crystal	space group	case	theory	remark	result
Ca5Hf4O13 member of the Ruddlesden-Popper homologous series	-	stress-free, space group Cmc21	r2SCAN+rVV10	not checked against measurements	mean distance between calcium and its coordinating neighbours 2.410 Å; minimum bond length around Ca 2.250 Å; effective number of neighbours coordinating calcium 6; greatest distance of any Ca atom from its ideal site 0.41 Å; mean distance between hafnium and its coordinating neighbours 2.080 Å; minimum bond length around Hf 2.058 Å
α-beryllium monoxide	-	B_Be defect, charge -3, atom: O with 1 B at 1.38 Å and 2 Be at 1.53 to 1.57 Å, 1.4 Å from the defect	PBEsol ΔSCF on r2SCAN geometries	such values missed their lab check	O 1s core-level shift relative to the perfect crystal -2.65 eV
amorphous indium zinc oxide with an atomic In:Zn ratio of 2:1	-	In atom (bonded to 5 O; to 6 O without the defect; 2.05 Å from the defect) at an O vacancy (charge 0; the missing O was bonded to 3 In and 1 Zn; nearest metals In at 1.6 Å, Zn at 1.8 Å, In at 2.0 Å, In at 2.9 Å and In at 3.7 Å)	HSE06 on r2SCAN geometries	such values missed their lab check, which had only other elements; a learned potential made the glass; includes a lasting rearrangement of the glass	C_Q (e²qQ/h) of ¹¹⁵In -129 MHz
amorphous Ga-Zn oxide (Ga:Zn = 2:1)	-	Ga atom (bonded to 4 O; 3.94 Å from the defect) at interstitial H (charge +1; as a hydroxyl; nearest metals Ga at 2.3 Å, Zn at 2.5 Å, Zn at 2.5 Å, Ga at 2.9 Å and Ga at 3.1 Å)	r²SCAN	not checked against measurements; a learned potential made the glass; without the cell's charged background, about 0.2 eV higher per unit of positive charge; with the core hole its sign may differ	Ga 1s binding energy shift in the initial-state approximation, relative to the Ga mean in the pristine film -0.07 eV; Ga 1s BE shift (initial state only, same atom, defective minus pristine) 0.04 eV
adsorbate-free β-Ga2O3(010)	-	F atom (in F5W; bonded to W; F-W 1.86 Å) of reacted WF6 (split into F5W (on Ga and O) and F (on Ga)), coverage 0.73 per nm²	r2SCAN on r2SCAN+rVV10 geometries	the surface is metastable, as it has a lower form; other products may be lower; less sure, as electrons probably drifted into a level that the hole pulls down	Bader charge on F in the core-hole state, including the charge of the hole 0.06 e; Bader electrons gained by the adsorbate upon core-hole creation (overestimates the charge transfer) 0.33
wurtzite gallium mononitride	-	S_N–Li_Ga, charge +1, spin 1, about Cs symmetry, nucleus: Ga with 4 N at 1.92 to 1.98 Å, 1.98 Å from the atom with the most spin, mean of 2 alike	HSE	-	⁶⁹Ga quadrupolar coupling constant C_Q 22.5 MHz; η_Q 0.14; spin density integrated over the atom's Voronoi cell -0.001 electrons; atomic s spin population ρ_s (PAW sphere) -0.005 electrons; p-projected spin magnetization within the atom's PAW sphere -0.005 electrons; N_d↑ − N_d↓ in the atom's PAW sphere 0.011 electrons
4H-carborundum	-	Ba_C defect, 4H polytype, hexagonal (h) C site, charge +2, 2 unpaired electrons, no free-carrier scattering, 1e20 defects/cm³, 300 K, relaxation-time approximation	PBEsol (partly with r2SCAN force constants) + T-matrix and Boltzmann transport	the same calculation in r2SCAN missed its lab check on dopants that give free carriers; the defect's scattering is probably a little low; leaves out scattering by the defect's spin or reorientation; from a small supercell, whose images affect the defect strongly; sensitive to a small gap between the defect's levels	ν at 50% cumulative κ_L 4.7 THz; Λ_ph at 50% cumulative κ_ph 180 nm
reaction Ni(iPr-amd)2* → Ni(iPr-amd)* + iPr-amd* on Ni/Si-terminated NiSi(111) precovered with 2.6 H per nm²	-	1.54 nm² cell, iPr-amd: N,N'-diisopropylacetamidinate	RPBE//rev-vdW-DF2	the layer rearranges into a higher form than its reference, and a lower one may exist; the clean surface was searched harder than the layer; it binds differently on the clean surface; the clean surface's value is doubtful	transition-state destabilisation relative to the clean surface, both energies referenced to the gas (positive = less stable) -0.60 eV
titanium monosilicide	Pnma, no. 62	solute Re atoms, rich limits set by the pure elements or spontaneous vacancies, ignoring other compounds	PBEsol on r2SCAN geometries	not checked against measurements	Q_int (equilibrium, Ti-rich, from the most stable site) 5.20 eV; Q_int (equilibrium, Si-rich, from the most stable site) 6.08 eV
[TeO2(C6H4O2)(OH)2]²⁻ in aqueous solution	-	octahedral, singlet, ligand bound by 2 phenolic O; ligand, in any protonation state: catecholate	B3LYP-D4/C-PCM with no outer waters	-	shortest bond length from Te to the ligand's phenolic O 2.099 Å; longest bond length from Te to the ligand's phenolic O 2.114 Å; minimum Te=O(oxo) bond length 1.863 Å; longest tellurium–oxo bond length 1.868 Å; length of the Te–O(H) bond 2.039 Å
surface reaction of acac ligands with adsorbed CH3OH to adsorbed Hacac and CH3O on Ir(100)	-	Hacac: acetylacetone (enol), acac: acetylacetonate	optB88-vdW//rev-vdW-DF2	not checked against measurements	reaction energy with each species adsorbed separately -0.33 eV
m-zirconium(IV) oxide	-	Ti_Zr–Ca_Zr, charge -1, spin 1/2, about C1 symmetry, nucleus: Zr with 7 O at 2.05 to 2.22 Å, 2.2 Å from the atom with the most spin	DD-PBE0 on HSE06 geometries	this charge is never the stable one; the isotropic part lacks core polarization	anisotropic component (A∥ − A_iso)/2 of the ⁹¹Zr hyperfine tensor 0.33 MHz